DFT results

the reaction MoBr4* → MoBr3* + Br* on Si-terminated Mo3Si(110) precovered with 7.4 CH3 per nm², 1.35 nm² cell by optB88-vdW//rev-vdW-DF2 (remark: the same calculation in rev-vdW-DF2 missed its lab check on clean surfaces' barriers; the layer has a lower arrangement that the search missed; the barrier may be far too high, as the top wasn't joined to the reactant; no saddle, as the path falls straight to the products) → energy of the proposed path's top above the adsorbed reactant 1.03 eV
ligand dissociation Ni(acac)* → Ni* + acac* on the Ni/Si termination of NiSi(111), acac: acetylacetonate by rev-vdW-DF2 (remark: this method missed its lab check; no saddle was found on the path) → energy of the proposed path's top above the adsorbed reactant 0.15 eV
reaction Al(MeCp)(CH3)2* → Al(CH3)2* + (MeCp)* on Al-terminated D023-ZrAl3(110) by optB88-vdW//rev-vdW-DF2 (remark: the same calculation in rev-vdW-DF2 missed its lab check; no saddle, as the path falls straight to the products) → energy of the proposed path's top above the adsorbed reactant 0.08 eV, energy of the proposed path's top relative to the gas-phase reactant -1.47 eV
reaction SiH$_4$* → SiH$_3$* + H* on Ni-terminated δ-Ni$_2$Si(100) (axes b < a < c) precovered with 5.7 CO per nm², cell cross-section 1.05 nm^2 by RPBE//rev-vdW-DF2 (remark: the layer rearranges into a higher form than its reference, and a lower one may exist; it may split as it lands; no saddle was found on the path; the top lies below the separated reactants or products) → energy of the proposed path's top above the adsorbed reactant 0.07 eV
decomposition of surface-bound SiHF$_3$ to surface-bound SiF$_3$ and hydrogen adatom on Rh(100) by rev-vdW-DF2 (remark: this method missed its lab check; it probably has a faster way to split; no saddle was found on the path) → energy of the proposed path's top above the adsorbed reactant 0.05 eV, energy of the proposed path's top relative to the gas-phase reactant -0.16 eV
Si$_2$Cl$_6$* dissociation to 2 SiCl$_3$* on CoSi$_2$(111) (Si-terminated) with a preadsorbed CH$_2$CHCH$_2$ coverage of 5.4 nm⁻², cell cross-section 1.12 nm^2 by optB88-vdW//rev-vdW-DF2 (remark: the same calculation in rev-vdW-DF2 missed its lab check on clean surfaces' barriers; the surface itself rearranges; no saddle, and the path may rise further) → energy of the proposed path's top above the adsorbed reactant 2.28 eV, energy of the proposed path's top relative to the gas-phase reactant 1.44 eV
AlH(CH$_3$)$_2$Cl(ads) → AlH(CH$_3$)Cl(ads) + CH$_3$(ads) on NiAl(100) with Al termination by RPBE//rev-vdW-DF2 (remark: a bond is so stretched that an adsorbate may be little more than its pieces; the path may not begin at the reactant's pose; no saddle, as the path falls straight to the products; the top lies below the separated reactants or products) → energy of the proposed path's top above the adsorbed reactant -0.04 eV
the reaction O3* → O2* + O* on Ir(111) precovered with 2.9 PF3 per nm², 1.03 nm² cell by optB88-vdW//rev-vdW-DF2 (remark: the same calculation in rev-vdW-DF2 missed its lab check on clean surfaces' barriers; a stray imaginary mode, so a lower structure may lie near; an adsorbed state may be short-lived; it may split as it lands; no saddle, as the path falls straight to the products; the top lies below the separated reactants or products) → energy of the proposed path's top above the adsorbed reactant -0.02 eV
SiHCl* dissociation to SiH* + Cl* on the Ti$_5$Si$_3$(0001) surface exposing both Si and Ti by rev-vdW-DF2 (remark: this method missed its lab check; the program warned about an electronic state; no saddle, and the path may rise further) → energy of the proposed path's top above the adsorbed reactant 0.15 eV
N$_2$H$_4$* → 2 NH$_2$* step on Mo(321) bearing an adlayer of 1.2 C$_6$H$_6$/nm², cell cross-section 1.67 nm^2 by optB88-vdW//rev-vdW-DF2 (remark: the same calculation in rev-vdW-DF2 missed its lab check on clean surfaces' barriers; no saddle was found on the path) → energy of the proposed path's top above the adsorbed reactant 0.06 eV, energy of the proposed path's top above the separately adsorbed products 3.64 eV
reaction Pt(CH3)2(CO)2* → Pt(CH3)2(CO)* + CO* on Si-terminated PtSi(011) (axes b < a < c) precovered with 5.7 I per nm², cell cross-section 1.58 nm^2 by r²SCAN+rVV10//rev-vdW-DF2 (remark: the same calculation in rev-vdW-DF2 missed its lab check on clean surfaces' barriers; the surface itself rearranges; the barrier may be too high, as the path starts above the reactants' lowest state; no saddle was found on the path) → energy of the proposed path's top above the adsorbed reactant 0.99 eV
reaction AlH(CH3)2* → AlH(CH3)* + CH3* on Al-terminated γ-TiAl(110) precovered with 3.7 CH3CH(CH3)O per nm², cell cross-section 1.37 nm^2 by optB88-vdW//rev-vdW-DF2 (remark: the same calculation in rev-vdW-DF2 missed its lab check on clean surfaces' barriers; an adsorbed state may be short-lived; the layer rearranges into a higher form than its reference, and a lower one may exist; the search may have missed a lower arrangement of the layer; the barrier may be far too high, as the top wasn't joined to the reactant; no saddle, as the path falls straight to the products; further bonds break past the saddle) → energy of the proposed path's top above the adsorbed reactant 0.96 eV
reaction Ru(C6H6)(chd)* → Ru(C6H6)* + chd* on Al-terminated RuAl(100) precovered with 22.3 Ru per nm², 1.61 nm² cell, chd: 1,3-cyclohexadiene by rev-vdW-DF2 (remark: this method missed its lab check on clean surfaces' barriers; the surface itself rearranges; an adsorbate's ring lies on the surface, and has nearly left its metal; it may split as it lands; the search may have missed a lower arrangement of the layer; no saddle, and the path may rise further) → energy of the proposed path's top above the adsorbed reactant 1.68 eV
HCO* dissociation to CO* + H* on the HfN(100) surface exposing both Hf and N by RPBE//rev-vdW-DF2 (remark: no saddle was found on the path) → energy of the proposed path's top above the adsorbed reactant 0.64 eV
reaction AlH3(N(CH3)3)* → AlH2(N(CH3)3)* + H* on Al-terminated Al3Ti(110) precovered with 10.0 Cl per nm², cell cross-section 1.4 nm^2 by RPBE//rev-vdW-DF2 (remark: the surface itself rearranges; an adsorbed state may be short-lived; it may split as it lands; the layer has a lower arrangement that the search missed; the layer rearranges into a higher form than its reference, and a lower one may exist; may include a further rebuilding of the surface; no saddle, and the path may rise further; the reactant is unbound in this method, so this means little) → energy of the proposed path's top above the adsorbed reactant 0.54 eV
loss of one I atom from adsorbed SiBrI to the surface, forming SiBr* and I*, on Si-terminated TiSi$_2$ (C54) (111) by r²SCAN+rVV10//rev-vdW-DF2 (remark: the same calculation in rev-vdW-DF2 missed its lab check; no saddle, as the path falls straight to the products) → energy of the proposed path's top above the adsorbed reactant 0.26 eV
the reaction Al(CH3CH(CH2)CH3)2I* → Al(CH3CH(CH2)CH3)I* + CH3CH(CH2)CH3* on Al/Cu-terminated η2-CuAl(001) (axes b < c < a) by r²SCAN+rVV10//rev-vdW-DF2 (remark: the same calculation in rev-vdW-DF2 missed its lab check; no saddle was found on the path) → energy of the proposed path's top above the adsorbed reactant 0.06 eV, energy of the proposed path's top relative to the gas-phase reactant -2.09 eV
CoH(PF$_3$)$_4$(ad) → Co(PF$_3$)$_4$(ad) + H(ad) on Co/Si-terminated CoSi(100) precovered with 12.8 × 10¹⁴ Si atoms/cm², cell cross-section 1.56 nm^2 by optB88-vdW//rev-vdW-DF2 (remark: the same calculation in rev-vdW-DF2 missed its lab check on clean surfaces' barriers; no saddle was found on the path) → energy of the proposed path's top above the adsorbed reactant 0.31 eV, energy of the proposed path's top above the separately adsorbed products 1.35 eV, energy of the proposed path's top relative to the gas-phase reactant -0.60 eV
dissociation of SiH$_3$I* into SiH$_3$* and I* on the Si-terminated HfSi(210) surface (lattice parameters b < c < a) by RPBE//rev-vdW-DF2 (remark: it probably has a faster way to split; no saddle was found on the path) → energy of the proposed path's top above the adsorbed reactant 0.00 eV, energy of the proposed path's top relative to the gas-phase reactant -0.97 eV
surface reaction Si(CH$_3$)$_2$(OC(CH$_3$)(CHC(CH$_3$)(O)))(ads) → acac(ads) + Si(CH$_3$)$_2$(ads) on Cu(111), acac: acetylacetonate by optB88-vdW//rev-vdW-DF2 (remark: the same calculation in rev-vdW-DF2 missed its lab check; no saddle was found on the path) → energy of the proposed path's top above the adsorbed reactant 0.87 eV
the reaction SiH2Br2* → SiHBr2* + H* on Si-terminated Mo5Si3(110) by r²SCAN+rVV10//rev-vdW-DF2 (remark: the same calculation in rev-vdW-DF2 missed its lab check; it probably has a faster way to split; no saddle was found on the path) → energy of the proposed path's top above the adsorbed reactant 0.00 eV, energy of the proposed path's top relative to the gas-phase reactant -1.59 eV
(CH₃)₂NNH₂* fragmentation step giving N(CH₃)₂* + NH₂* on an Pt(111) slab by r²SCAN+rVV10//rev-vdW-DF2 (remark: the same calculation in rev-vdW-DF2 missed its lab check; no saddle was found on the path) → energy of the proposed path's top above the adsorbed reactant 0.58 eV, energy of the proposed path's top relative to the gas-phase reactant -1.41 eV